We ran MEAM (force field) on the (10-10) surface of Pt5Al [P-62m] (12.4 Å film) and found that its surface formation energy is 2.16 J m⁻². We ran r²SCAN+D3(BJ)-ATM on Sn substituting for Al in Ga4AlAs4Sb [R3m] (1 in 4) (remark: doubtful: it includes the strain energy of another functional's geometry) and found that its energy of substitution is 1.71 eV. We ran DFT-HSE06 on a neutral palladium-on-silicon antisite defect (PdSi) in BaPdSnSi$_{2}$ [I4mm, No. 107] (periodic cell with 25 atoms) and found that its DOS within ~0.4 eV of E$_{F}$ is 0.314 states/eV per atom. When the neutral tantalum vacancy (VTa) (site 2 of 3) in Ta$_{5}$Nb$_{6}$Pd [Immm, No. 71] (24-atom host supercell, chemical potentials taken from the elemental phases) is calculated with r²SCAN+D3(BJ), the E$_{form}$ is 2.57 eV. When a nickel dopant on a zinc site (NiZn) (site 4 of 4) in Cd$_{3}$Zn$_{4}$O$_{7}$ [Cm, No. 8] (1 out of 8) is calculated with DFT-r2SCAN, the total spin magnetic moment of the cell is 2.056 μ_B and the largest on-site spin moment is 1.648 μ_B. We ran HSEsol on the (110) facet of Ba$_{2}$Zr$_{3}$O$_{8}$ [C2/m, No. 12] (11.5 Å slab) and found that its VBM depth below vacuum is 6.04 eV. We ran DFT-HSE06 on Cs2AgCl7 [I4/mmm] and found that its lattice parameter a is 7.820 Å, its length of lattice vector c is 10.81 Å, its crystallographic density D$_{x}$ is 3.124 g cm⁻³, its mean nearest-neighbor separation is 2.610 Å and its minimum interatomic distance is 2.266 Å. When a neutral zinc-on-mercury antisite defect (ZnHg) (site 1 of 2) in MgHg$_{2}$Zn$_{2}$Te$_{5}$ [Cm, No. 8] (30-atom host supercell, chemical potentials taken from the elemental phases) is calculated with r²SCAN+SOC (remark: doubtful: it includes the strain energy of another functional's geometry), the E$_{form}$ is -0.68 eV.